r2SCAN predicts that Ga3Al2N2Sb3 (space group Cm, #8) has an avg. distance from Sb to its 4 NNs of 2.631 Å.
HSE06 gives Sr2BiSbO4BrCl (space group Pm, #6) an avg. distance from Sb to its 4 NNs of 2.117 Å and an avg. distance from Bi to its 4 NNs of 2.203 Å.
r2SCAN gives Cu8In6Sn6Bi3Sb (space group Pm) an avg. distance from Sb to its 4 NNs of 2.742 Å and an avg. distance from Bi to its 4 NNs of 2.879 Å.
r2SCAN predicts that In6NSb3As2 (space group Cm, #8) has an avg. distance from Sb to its 4 NNs of 2.818 Å.
HSE06 predicts that ordered AlSb0.75P0.25 (space group Imma, #74) has an avg. distance from Sb to its 4 NNs of 2.656 Å.
r2SCAN gives ordered In0.25Al0.75P0.5Sb0.5 (space group Cm, #8) an avg. distance from Sb to its 4 NNs of 2.648 Å.
HSE06 gives In2Al6As6BiSb (space group Cm, #8) an avg. distance from Sb to its 4 NNs of 2.622 Å and an avg. distance from Bi to its 4 NNs of 2.666 Å.
r2SCAN predicts that In3GaAs2SbP (space group C2) has an avg. distance from Sb to its 4 NNs of 2.750 Å and an avg. distance from P to its 4 NNs of 2.533 Å.